Simulation summary

Within r²SCAN+rVV10, Fm-3m Pd(111) on P-3m1 HfS2(0001) (remark: this method failed a lab check: work of separation) is found to have a work of separation (WoS) of 1.30 J m-2.
monoclinic HfS3(001) on a tetragonal AlInAs2(100) [zincblende (110)] substrate was studied in r²SCAN+rVV10, where its work of separation (WoS) equals 0.243 J m-2, its shortest nearest-neighbour distance across the interface equals 3.32 Å and its interfacial dipole equals -0.146 eV.
Within r²SCAN+rVV10, P4/mmm MnIr(101) on Pm-3m VRh3(111) is found to have a work of separation (WoS) of 5.32 J m-2, a shortest nearest-neighbour distance across the interface of 2.62 Å and a work function of MnIr minus that of VRh3 of -0.132 eV.
Pnma PdSi(011) on R-3m MgB9N(10-11) was studied in r²SCAN+rVV10 with HSE06 band edges (remark: this method failed a lab check: a barrier's change between two metals on one substrate), where its n-type barrier height equals 1.19 eV and its p-type barrier height equals 1.16 eV.
hexagonal Ti(0001) on an orthorhombic CaB2O4(101) substrate was studied in r²SCAN+rVV10 (remark: this method failed a lab check: work of separation), where its work of separation (WoS) equals 1.48 J m-2.
Within r²SCAN+rVV10, Fm-3m Xe(100) on P-3m1 CaMg2N2(0001) is found to have a work of separation (WoS) of 0.157 J m-2, a shortest nearest-neighbour distance across the interface of 3.50 Å and an interfacial dipole of -0.469 eV.
Within r²SCAN+rVV10, P21/c SrNb2O6(010) on Fd-3m Ge(110) is found to have a work of separation (WoS) of 0.906 J m-2, a shortest nearest-neighbour distance across the interface of 1.92 Å and an interfacial dipole of -1.29 eV.
a film of monoclinic LaTaO4(100) on tetragonal CoF2(100) was studied in r²SCAN+rVV10 with HSE06 band edges, where its VBM of LaTaO4 relative to CoF2 equals -0.166 eV and its CBM of LaTaO4 relative to CoF2 equals -0.135 eV.
orthorhombic GdScO3(110) contacted by hexagonal Pd2Si(11-21) was studied in r²SCAN+rVV10 with HSE06 band edges (remark: this method failed a lab check: a barrier's change between two metals on one substrate; 4f levels left out), where its n-type barrier height equals 3.09 eV and its p-type barrier height equals 3.19 eV.
orthorhombic CrB(010) on a cubic BaF2(111) substrate was studied in r²SCAN+rVV10 (remark: this method failed a lab check: work of separation), where its work of separation (WoS) equals 0.686 J m-2.
a film of cubic Mg2Sn(111) on cubic BaSnO3(110) was studied in r²SCAN+rVV10 with HSE06 band edges, where its VBM of Mg2Sn relative to BaSnO3 equals 2.91 eV and its CBM of Mg2Sn relative to BaSnO3 equals 0.367 eV.
Within r²SCAN with HSE06 band edges, a Zr3Ta electrode on a-HfO2 (remark: a learned potential made the glass; doubtful) is found to have a p-type barrier height of 4.40 eV.
Within r²SCAN+rVV10, rhombohedral Ti8C5(01-12) on a cubic Au(100) substrate is found to have a work of separation (WoS) of 2.74 J m-2, a shortest nearest-neighbour distance across the interface of 2.37 Å and a work function of Ti8C5 minus that of Au of -1.51 eV.
Within r²SCAN+rVV10 with HSE06 band edges, P21/c Sr2B2O5(001) on P-43m Cu3VSe4(110) is found to have a VBM of Sr2B2O5 relative to Cu3VSe4 of -2.15 eV and a CBM of Sr2B2O5 relative to Cu3VSe4 of 2.32 eV.
Within r²SCAN+rVV10 with HSE06 band edges, I4/mmm Na2HgO2(001) on Fm-3m PbF2(110), fit 2 is found to have a VBM of Na2HgO2 relative to PbF2 of 1.74 eV and a CBM of Na2HgO2 relative to PbF2 of -0.901 eV.
hexagonal Cr2AlC(0001) on a tetragonal Ti2N(110) substrate was studied in r²SCAN+rVV10, where its work of separation (WoS) equals 4.20 J m-2, its shortest nearest-neighbour distance across the interface equals 2.23 Å and its work function of Cr2AlC minus that of Ti2N equals 1.29 eV.